Simulation summary

formula  symmetry  system  theory  electron affinity (EA) [eV]
GeSiO4  Cmmm  (100) surface, 12.3 Å film  GGA-PBE  5.4
rhombohedral NaHFCl  No. 160  (11-20) surface, thickness t = 4.1 Å  PW91  1.7
trigonal ordered Sc0.5Ga0.5N  No. 156  (11-20) surface, thickness t = 5.0 Å  GGA-PBEsol  2.9
orthorhombic Cd2HgSTe2  No. 44  (0 1 0) surface, thickness t = 6.7 Å  LDA  4.6
Mo3Se2S4  -  isolated sheet  HSE03  4.1
hexagonal diamond (C)  -  (0001) surface, 14.6 Å thick hydrogen-passivated film  HSE06@PBE  0.7
rhombohedral ordered Sn0.5Ge0.5  No. 166  (11-20) surface, 6.5 Å thick hydrogen-passivated film  GGA-PBEsol  3.8
rhombohedral ordered Rb0.5K0.5H  No. 166  (11-20) surface, thickness t = 4.1 Å  GGA-PBE  1.0